Calculations on SrPtIn4 (space group Cmcm, #63) (relaxed using the r2SCAN functional, a the shortest axis and b the longest) with DFT-PBEsol yield an areal ballistic conductance for transport normal to the (001) plane of 0.405 ×10¹⁵ S/m², an areal ballistic conductance for transport normal to the (100) plane of 0.495 ×10¹⁵ S/m², an areal ballistic conductance for transport normal to the (010) plane of 0.340 ×10¹⁵ S/m², an areal ballistic conductance for transport normal to the (110) plane of 0.486 ×10¹⁵ S/m², an areal ballistic conductance for transport normal to the (101) plane of 0.473 ×10¹⁵ S/m² and an areal ballistic conductance for transport normal to the (011) plane of 0.408 ×10¹⁵ S/m².
Calculations on Pt2CuIn (space group P4/mmm) with DFT (r2SCAN) (remark: not checked against measurements) yield an areal ballistic conductance for transport normal to the (001) plane of 0.575 ×10¹⁵ S/m², an areal ballistic conductance for transport normal to the (100) plane of 0.433 ×10¹⁵ S/m², an areal ballistic conductance for transport normal to the (110) plane of 0.439 ×10¹⁵ S/m², an areal ballistic conductance for transport normal to the (101) plane of 0.532 ×10¹⁵ S/m², an areal ballistic conductance for transport normal to the (111) plane of 0.508 ×10¹⁵ S/m² and an average Sharvin conductance per unit area over all plane orientations of 0.494 ×10¹⁵ S/m².
Calculations on Y2Ni2In (space group Cmmm) (r2SCAN structure, axes c < a < b) with LAK yield an areal ballistic conductance for transport normal to the (111) plane of 0.627 ×10¹⁵ S/m².
With RPBE, we obtain for SrCu2Si2 (space group I4/mmm, #139) (remark: not checked against measurements) an areal ballistic conductance for transport normal to the (001) plane of 0.659 ×10¹⁵ S/m², an areal ballistic conductance for transport normal to the (100) plane of 0.541 ×10¹⁵ S/m², an areal ballistic conductance for transport normal to the (110) plane of 0.528 ×10¹⁵ S/m², an areal ballistic conductance for transport normal to the (101) plane of 0.563 ×10¹⁵ S/m², an areal ballistic conductance for transport normal to the (111) plane of 0.540 ×10¹⁵ S/m² and an average Sharvin conductance per unit area over all plane orientations of 0.580 ×10¹⁵ S/m².
Calculations on Ba2Cu3P4 (space group Ibam) (r2SCAN structure, axes c < a < b) with DFT-PBEsol yield an areal ballistic conductance for transport normal to the (001) plane of 0.257 ×10¹⁵ S/m², an areal ballistic conductance for transport normal to the (100) plane of 0.272 ×10¹⁵ S/m², an areal ballistic conductance for transport normal to the (010) plane of 0.227 ×10¹⁵ S/m², an areal ballistic conductance for transport normal to the (110) plane of 0.269 ×10¹⁵ S/m², an areal ballistic conductance for transport normal to the (101) plane of 0.277 ×10¹⁵ S/m² and an areal ballistic conductance for transport normal to the (011) plane of 0.244 ×10¹⁵ S/m².
With r2SCAN+SOC, we obtain for NiPdTe (space group Pnma, #62) (crystal structure from r²SCAN, cell edges b, c, a in order of increasing length) an areal ballistic conductance for transport normal to the (111) plane of 0.484 ×10¹⁵ S/m².
With DFT (r2SCAN), we obtain for La3Al11 (space group Immm) (r2SCAN structure, axes a < b < c) an areal ballistic conductance for transport normal to the (111) plane of 0.287 ×10¹⁵ S/m².
With r2SCAN+SOC, we obtain for YAu (space group Cmcm, #63) (relaxed using the r2SCAN functional, a the shortest axis and b the longest) an areal ballistic conductance for transport normal to the (001) plane of 0.378 ×10¹⁵ S/m², an areal ballistic conductance for transport normal to the (100) plane of 0.445 ×10¹⁵ S/m², an areal ballistic conductance for transport normal to the (010) plane of 0.364 ×10¹⁵ S/m², an areal ballistic conductance for transport normal to the (110) plane of 0.450 ×10¹⁵ S/m², an areal ballistic conductance for transport normal to the (101) plane of 0.467 ×10¹⁵ S/m² and an areal ballistic conductance for transport normal to the (011) plane of 0.377 ×10¹⁵ S/m².
With hybrid DFT (HSE06), we obtain for rock-salt TiC (remark: not checked against measurements) an areal ballistic conductance for transport normal to the (001) plane of 0.298 ×10¹⁵ S/m², an areal ballistic conductance for transport normal to the (110) plane of 0.315 ×10¹⁵ S/m², an areal ballistic conductance for transport normal to the (111) plane of 0.328 ×10¹⁵ S/m² and an average Sharvin conductance per unit area over all plane orientations of 0.318 ×10¹⁵ S/m².
Calculations on Ag3Sb (space group Pmmn) (r2SCAN structure, axes a < c < b) with DFT-PBEsol yield an areal ballistic conductance for transport normal to the (111) plane of 0.339 ×10¹⁵ S/m².
With DFT-PBEsol, we obtain for stannite-type Cu2ZnGeTe4 (cell and coordinates from the r²SCAN meta-GGA) (remark: without dispersion, so weakly bound layers or chains may lie too far apart; its Fermi surface is small, so slight doping could change this greatly; it has a gap, or nearly one, in some functional, so may be no metal) an areal ballistic conductance for transport normal to the (001) plane of 0.0383 ×10¹⁵ S/m², an areal ballistic conductance for transport normal to the (100) plane of 0.0406 ×10¹⁵ S/m², an areal ballistic conductance for transport normal to the (110) plane of 0.0407 ×10¹⁵ S/m², an areal ballistic conductance for transport normal to the (101) plane of 0.0407 ×10¹⁵ S/m² and an areal ballistic conductance for transport normal to the (111) plane of 0.0406 ×10¹⁵ S/m².
With DFT (r2SCAN), we obtain for PbTaS2 (space group P63/mmc, #194) (cell and coordinates from the r²SCAN meta-GGA) an areal ballistic conductance for transport normal to the (0001) plane of 0.150 ×10¹⁵ S/m², an areal ballistic conductance for transport normal to the (10-10) plane of 0.400 ×10¹⁵ S/m², an areal ballistic conductance for transport normal to the (11-20) plane of 0.381 ×10¹⁵ S/m² and an areal ballistic conductance for transport normal to the (10-11) plane of 0.403 ×10¹⁵ S/m².
With LAK, we obtain for LuIrSi (space group Pnma) (r2SCAN structure, axes b < a < c) an areal ballistic conductance for transport normal to the (001) plane of 0.216 ×10¹⁵ S/m², an areal ballistic conductance for transport normal to the (100) plane of 0.170 ×10¹⁵ S/m², an areal ballistic conductance for transport normal to the (010) plane of 0.252 ×10¹⁵ S/m², an areal ballistic conductance for transport normal to the (110) plane of 0.233 ×10¹⁵ S/m², an areal ballistic conductance for transport normal to the (101) plane of 0.205 ×10¹⁵ S/m² and an areal ballistic conductance for transport normal to the (011) plane of 0.259 ×10¹⁵ S/m².
Calculations on LiCu2Sn (space group P63/mmc) (r2SCAN structure) with LAK yield an areal ballistic conductance for transport normal to the (0001) plane of 0.605 ×10¹⁵ S/m², an areal ballistic conductance for transport normal to the (10-10) plane of 0.536 ×10¹⁵ S/m², an areal ballistic conductance for transport normal to the (11-20) plane of 0.535 ×10¹⁵ S/m² and an areal ballistic conductance for transport normal to the (10-11) plane of 0.556 ×10¹⁵ S/m².
With LAK, we obtain for La3Os (space group Pnma) (r2SCAN structure, axes c < a < b) an areal ballistic conductance for transport normal to the (001) plane of 0.180 ×10¹⁵ S/m², an areal ballistic conductance for transport normal to the (100) plane of 0.209 ×10¹⁵ S/m², an areal ballistic conductance for transport normal to the (010) plane of 0.239 ×10¹⁵ S/m², an areal ballistic conductance for transport normal to the (110) plane of 0.222 ×10¹⁵ S/m², an areal ballistic conductance for transport normal to the (101) plane of 0.196 ×10¹⁵ S/m² and an areal ballistic conductance for transport normal to the (011) plane of 0.209 ×10¹⁵ S/m².
With LAK, we obtain for Ni3Sn2 (space group Pnma, #62) (r²SCAN geometry, b < a < c setting) an areal ballistic conductance for transport normal to the (111) plane of 0.509 ×10¹⁵ S/m².
Calculations on skutterudite LaRu4P12 (cell and coordinates from the r²SCAN meta-GGA) with LAK yield an areal ballistic conductance for transport normal to the (001) plane of 0.133 ×10¹⁵ S/m², an areal ballistic conductance for transport normal to the (110) plane of 0.144 ×10¹⁵ S/m² and an areal ballistic conductance for transport normal to the (111) plane of 0.151 ×10¹⁵ S/m².
Calculations on ZrTiAs (space group I4/mmm) (r2SCAN structure) with hybrid DFT (HSE06) yield an areal ballistic conductance for transport normal to the (001) plane of 0.232 ×10¹⁵ S/m², an areal ballistic conductance for transport normal to the (100) plane of 0.564 ×10¹⁵ S/m², an areal ballistic conductance for transport normal to the (110) plane of 0.498 ×10¹⁵ S/m², an areal ballistic conductance for transport normal to the (101) plane of 0.551 ×10¹⁵ S/m² and an areal ballistic conductance for transport normal to the (111) plane of 0.495 ×10¹⁵ S/m².
With hybrid DFT (HSE06), we obtain for L12 ScPd3 (cell and coordinates from the r²SCAN meta-GGA) an areal ballistic conductance for transport normal to the (001) plane of 0.473 ×10¹⁵ S/m², an areal ballistic conductance for transport normal to the (110) plane of 0.500 ×10¹⁵ S/m² and an areal ballistic conductance for transport normal to the (111) plane of 0.528 ×10¹⁵ S/m².
Calculations on ScRuP (space group P-62m, #189) (cell and coordinates from the r²SCAN meta-GGA) with DFT-PBEsol yield an areal ballistic conductance for transport normal to the (0001) plane of 0.832 ×10¹⁵ S/m², an areal ballistic conductance for transport normal to the (10-10) plane of 0.148 ×10¹⁵ S/m², an areal ballistic conductance for transport normal to the (11-20) plane of 0.148 ×10¹⁵ S/m² and an areal ballistic conductance for transport normal to the (10-11) plane of 0.707 ×10¹⁵ S/m².
Calculations on Li2AgSn (space group Fm-3m) (r2SCAN structure) with DFT-PBEsol (remark: the lattice has imaginary phonons at 295 K in one or more functionals) yield an areal ballistic conductance for transport normal to the (001) plane of 0.703 ×10¹⁵ S/m², an areal ballistic conductance for transport normal to the (110) plane of 0.739 ×10¹⁵ S/m² and an areal ballistic conductance for transport normal to the (111) plane of 0.751 ×10¹⁵ S/m².
Calculations on polarite (Pd2PbBi) (r²SCAN geometry, b < a < c setting) with DFT-PBEsol yield an areal ballistic conductance for transport normal to the (001) plane of 0.331 ×10¹⁵ S/m², an areal ballistic conductance for transport normal to the (100) plane of 0.364 ×10¹⁵ S/m², an areal ballistic conductance for transport normal to the (010) plane of 0.391 ×10¹⁵ S/m², an areal ballistic conductance for transport normal to the (110) plane of 0.409 ×10¹⁵ S/m², an areal ballistic conductance for transport normal to the (101) plane of 0.372 ×10¹⁵ S/m² and an areal ballistic conductance for transport normal to the (011) plane of 0.372 ×10¹⁵ S/m².
With DFT-PBEsol, we obtain for L12 ZrRh3 (remark: not checked against measurements) an areal ballistic conductance for transport normal to the (001) plane of 1.04 ×10¹⁵ S/m², an areal ballistic conductance for transport normal to the (110) plane of 1.05 ×10¹⁵ S/m², an areal ballistic conductance for transport normal to the (111) plane of 1.08 ×10¹⁵ S/m² and an average Sharvin conductance per unit area over all plane orientations of 1.06 ×10¹⁵ S/m².
With DFT (r2SCAN), we obtain for YIrGe2 (space group Immm, #71) (r²SCAN geometry, a < b < c setting) an areal ballistic conductance for transport normal to the (111) plane of 0.393 ×10¹⁵ S/m².